## Co2PtCu2 (R-3m)
SevenNet-0 (machine-learned potential) results
lowest zone-center optical phonon frequency (negative if imaginary): 47.83 1/cm